First-principles data

| Formula | Space group | Case | Functional | Remark | Result |
|---|---|---|---|---|---|
| TiO₂ in the rutile structure with Ga on 2 of the Ti sites and 1 O site left vacant in 8 formula units | - | lowest-energy configuration found, (110) film under 0% biaxial strain, space group Cm, ideal rutile axes with a ≤ b, single domain at 0 K and constant strain | DFT-LDA | the same calculation in r2SCAN+rVV10 missed its lab check; functionals disagree on whether it's polar; for one orientation of the dopants; undoped rutile TiO2 comes out much too soft | lowest principal static permittivity 50.7; middle principal static permittivity 81.7; highest principal static permittivity 173 |
| Cu-doped Pt(111) (one substitutional Cu in the topmost layer) | - | - | RPBE on rescaled rev-vdW-DF2 geometries | the same calculation in rev-vdW-DF2 missed its lab check on pure metals | substitution energy (Cu taken from solid Cu, Pt returned to solid Pt) -0.16 eV; segregation energy (from the like site 4.6 Å deep, negative if this site is favored) 0.37 eV |
| c-In₂O₃ | - | O interstitial (Oᵢ), most stable geometry for each charge state | DD-r2SCAN | the supercell may bias an open shell's anisotropy; not checked against measurements | lowest principal value of the elastic dipole (positive if it expands the crystal) (charge +1, Fermi level at the valence band top) 7.7 eV; middle principal value of the elastic dipole (positive if it expands the crystal) (charge +1, Fermi level at the valence band top) 9.3 eV; highest principal value of the elastic dipole (positive if it expands the crystal) (charge +1, Fermi level at the valence band top) 15.2 eV |
| reaction Mo(N(CH3)2)* → Mo* + N(CH3)2* on Mo(110) precovered with 10.7 O per nm² | - | 1.12 nm² surface supercell | harmonic transition-state theory on r2SCAN+rVV10//rev-vdW-DF2 | the same calculation in rev-vdW-DF2 missed its lab check on clean surfaces' barriers; the layer has a lower arrangement that the search missed; the barrier may be too high, as the path starts above the reactants' lowest state; the layer rearranges into a higher form than its reference, and a lower one may exist | log10 of the backward rate constant in s⁻¹ (300 °C, per site at unit coverages) 2.7 |
| Q³ α-cristobalite SiO₂(101) surface (4.9 SiOH nm⁻²) | - | gain peak (mostly the O-H stretch of hydrogen-bonded OH bonded to Si; the higher in wavenumber of 2 such) in the infrared difference spectrum (after less before, reacting groups only, field normal to the surface, 20 cm-1 line width) of the step O-H* + Hf(OMe)4 → O-Hf(OMe)3* + MeOH, 1.6 nm² supercell | r2SCAN+rVV10 | not checked against measurements; the product may have lower forms | infrared intensity gained (per cell, as that of one line of the same height) 320 km/mol |
| Ru2Al3 | I4/mmm | - | r2SCAN+SOC | not checked against measurements | squared Drude plasma energy (along a) 23.7 eV²; squared Drude plasma energy (along c) 8.65 eV² |
| AlN(101̄0) fully covered by NH₂ on the top Al sites and H on the top N sites, one per site | - | reaction N-AlEt2* + NH3 → N-AlEt(NH2)* + C2H6 (co-reactant's ligand exchange; following N-H* + AlEt3 → N-AlEt2* + C2H6; the grafted Al is bonded to one N and one NH2 of the surface), surface cell area 0.93 nm² | transition-state theory on rev-vdW-DF2//r2SCAN+rVV10 | r2SCAN+rVV10 missed its lab check on barriers; a higher saddle may lie on the way | log10 of the rate of crossing the barrier in s⁻¹ (from the gas at 1 Torr, per free site, 100 °C) -10.4; log10 of the rate of crossing the barrier in s⁻¹ (from the gas at 1 Torr, per free site, 200 °C) -7.8; log10 of the rate of crossing the barrier in s⁻¹ (from the gas at 1 Torr, per free site, 300 °C) -6.0; log10 of the rate of crossing the barrier in s⁻¹ (from the gas at 1 Torr, per free site, 400 °C) -4.7; log10 of the rate constant of crossing the barrier in s⁻¹ (from the adsorbed state, 100 °C) -4.7; log10 of the rate constant of crossing the barrier in s⁻¹ (from the adsorbed state, 200 °C) -1.2 |
| NH₂/NH-terminated β-Si₃N₄(0001) (6.0 NH₂ nm⁻², 6.0 NH nm⁻²) | - | reaction N-H* + Ta(NMe2)5 → N-Ta(NMe2)4* + HNMe2 (first ligand exchange), surface cell area 1.50 nm² | HSE06-D3(BJ)//r2SCAN+rVV10 | not checked against measurements | adsorption energy before reaction (negative if bound) -0.80 eV; reaction energy (from the separated reactants to the separated products) -0.42 eV; reaction energy (from the separated reactants to the adsorbed products, before desorption) 0.31 eV |
| low-density non-crystalline InGaZnO₄ (mass density 4.75 g/cm³) | - | In atom (neighbours O at 2.07, 2.09, 2.17, 2.18 and 2.28 Å; nearest metal Ga at 3.01 Å; 4.96 Å from the defect) at an O vacancy (charge +1; the missing O was bonded to 2 Ga and 1 Zn; nearest metals Ga at 1.7 Å, Ga at 1.9 Å, Zn at 2.3 Å, Ga at 3.6 Å and In at 3.8 Å) | r²SCAN | not checked against measurements; a learned potential made the glass; this method's Ga and In couplings were 30 to 70% too small in two measured radicals; the isotropic part lacks core polarization; this form is never the stable one in HSE06 | isotropic ¹¹⁵In hyperfine coupling 145 MHz; principal ¹¹⁵In hyperfine value (smallest in size) 143 MHz; principal ¹¹⁵In hyperfine value (middle in size) 143 MHz; principal ¹¹⁵In hyperfine value (largest in size) 148 MHz |
| uncovered, distorted (100) face of TaN in its cubic phase | - | O atom (bonded to C, and to Ta of the surface; accepting an H bond from O) of intact adsorbed acetylacetone (enol), surface coverage 0.65 nm⁻² | r2SCAN ΔSCF on r2SCAN+rVV10 geometries | not checked against measurements; the thin slab distorts; the surface is metastable, as it has a lower form; the slab is probably too thin, so it may be 0.4 eV off; at best metastable, as a reacted form is lower | core-level O 1s binding-energy shift (relative to O bonded to C in gaseous Hacac, after adding the adsorbate-free surface's work function) -2.13 eV; initial-state part of the O 1s shift (relative to O bonded to C in gaseous Hacac, after adding the adsorbate-free surface's work function) 0.27 eV; final-state (screening) part of the O 1s shift (relative to O bonded to C in gaseous Hacac, after adding the adsorbate-free surface's work function) -2.40 eV |
| gas-phase reaction SeEt2 → SeHEt + C2H4 | - | - | ωB97M-V//PBE0-D3(BJ) | not checked against measurements | activation enthalpy at 298 K (one step) 265.7 kJ/mol; Gibbs energy of activation at 298 K and 1 bar (one step) 262 kJ/mol; Gibbs energy of activation at 500 K and 1 bar (one step) 260 kJ/mol; Gibbs energy of activation at 700 K and 1 bar (one step) 258 kJ/mol |
| unimolecular decomposition of AlF₂Cl(g) to AlFCl(g) and F(g) | - | - | PBE0-D3(BJ)//ωB97X-D3(BJ) | not checked against measurements | bond dissociation energy at 0 K 6.34 eV |